First-principles data

formula	case	theory	remark	result
SiO2 on Si(001)	Si dangling bond (backed by three Si, a centre of the Pb family) near the interface, 0.9 Å into the Si from interface 1, total charge 0, reaction: Si-H + HF → Si-F + H2	HISS + transition-state theory with a kT/h prefactor	one path at one site in one model; not checked against measurements	log10(k_forward [s⁻¹]), ZPE included, at 125 °C -6.3; log10(k_forward [s⁻¹]), ZPE included, at 400 °C 1.8; log10 k_r (s⁻¹, ZPE-corrected, T = 125 °C) -17.9; log10 k_r (s⁻¹, ZPE-corrected, T = 400 °C) -5.1
SiO2 on Si0.75Ge0.25(001) strained to Si	Si dangling bond (backed by two Si and one Ge, a model of the Pb1 centre) near the interface, 1.0 Å into the Si0.75Ge0.25 from interface 1, total charge 0, reaction: Si-F + H2O → Si-OH + HF	RPBE + transition-state theory with a kT/h prefactor	one path at one site in one model; a higher saddle may be missing; not checked against measurements	log10(k_forward [s⁻¹]), ZPE included, at 125 °C -5.4; log10(k_forward [s⁻¹]), ZPE included, at 400 °C 2.3; log10 k_r (s⁻¹, ZPE-corrected, T = 125 °C) -1.6; log10 k_r (s⁻¹, ZPE-corrected, T = 400 °C) 4.5
•C≡Si3 defect near the interface of SiO2 on polar-face 4H-SiC in model 3	0.8 Å into the 4H-SiC from interface 2, the C face, (000-1), of 4H-SiC against SiO2, total charge +1, reaction: C-H + H on an anion → bare C + H2	HISS + transition-state theory with a kT/h prefactor	one path at one site in one model; an end point may not be fully relaxed; the same calculation in HSE06 missed its lab check	log10(k_forward [s⁻¹]), ZPE included, at 125 °C -17.1; log10(k_forward [s⁻¹]), ZPE included, at 400 °C -4.6
near-interface Ga dangling bond with three N back-bonds at SiO2 on both polar faces of GaN	0.7 Å into the GaN from interface 1, the Ga face, (0001), of GaN against SiO2, total charge 0, reaction: among the atoms of Ga-H + HCl, a step that breaks Ga-H and O-H and forms Ga-Cl and H-H	r2SCAN + transition-state theory with a kT/h prefactor	one path at one site in one model; a more direct path may be much lower; not checked against measurements	log10(k_forward [s⁻¹]), ZPE included, at 125 °C 9.0; log10(k_forward [s⁻¹]), ZPE included, at 400 °C 10.8; log10 k_r (s⁻¹, ZPE-corrected, T = 125 °C) 6.4; log10 k_r (s⁻¹, ZPE-corrected, T = 400 °C) 9.3